r²SCAN+U+rVV10 run on Ni(N₂H₅)₂(SO₄)₂ (space group P1̄, no. 2) finished: formation energy from the elements = -0.90 eV per atom
r2SCAN run on ZnInAlS4 (space group I-4) finished: CBM effective mass = 0.28 m₀
r²SCAN+U shifted to the HSE06 gap run on NiTaO₄ (space group P2/c, no. 13) finished: long-wavelength refractive index = 2.77, electronic dielectric constant = 7.65, refractive index at a wavelength of 589 nm = 3.61, static electronic birefringence = 0.614, Δn at 589 nm = 1.052, absorption threshold for vertical transitions at α = 1 μm⁻¹ = 1.90 eV
r2SCAN run on MnRhCuZn (space group I4̄m2, no. 119) finished: free-carrier plasma energy without interband screening = 3.35 eV, smallest eigenvalue of the unscreened plasma frequency tensor = 3.18 eV, first (lowest) plasmon energy = 12.49 eV, Q_LSP (−ε′/ε″) at 633 nm = 0.17, total solar absorptance of an opaque surface = 38 %, light transmittance τv of a 10 nm layer = 16 %
r2SCAN run on La₂Cr₂Si₂N (space group C2/m, no. 12) finished: average Bader volume of La = 21.4 Å3, average Bader volume of Cr = 13.6 Å3, average Bader volume of Si = 23.4 Å3, average Bader volume of N = 13.7 Å3
r²SCAN + SOC run on Tl5Nb2S4Br9 (space group Immm) finished: r2SCAN gap with SOC = 1.87 eV
r²SCAN+rVV10 run on RbKLi₂Se₂ (space group P4mm, no. 99) finished: shortest Li–Se distance = 2.64 Å, shortest K–Li distance = 3.33 Å, shortest Rb–Li distance = 3.40 Å
HSE06 run on Ba₄Co₂S₄I₅ (space group I4/m, no. 87) finished: calculated Eg^dir = 1.98 eV
HSE06 run on Sr₂GaBiSb (space group Pmmn, no. 59) finished: calculated band gap = 0.00 eV
r2SCAN run on Ti3TaN (space group C2/m) finished: spectral extent of optical hyperbolicity = 0.00 eV, average interband contribution to Im(ε) in the 800–2500 nm range = 48
r²SCAN+rVV10 run on C₁₂H₁₂N₂O₂S₂ (space group P1̄, no. 2) finished: m*_DOS (electrons) = 12 m₀, conduction band effective density of states Nc at 300 K = 1e+21 cm⁻³, energy of the next conduction band above the lowest one = 0.04 eV, mh* = 25 m₀, m*_DOS,h = 11 m₀, NV (300 K) = 9.7e+20 cm⁻³
r2SCAN run on Sr10Al4Si6O (space group Immm) finished: unscreened plasma frequency = 1.29 eV, rms Fermi velocity ⟨v_F²⟩^(1/2) = 3.61 ×10⁵ m/s, resistivity–mean free path product (ρλ) = 114 ×10⁻¹⁶ Ω m², minimum plasma frequency = 0.26 eV, Drude plasma energy (maximum over directions) = 2.20 eV, product of resistivity and electron mean free path along the most favourable axis = 40.1 ×10⁻¹⁶ Ω m²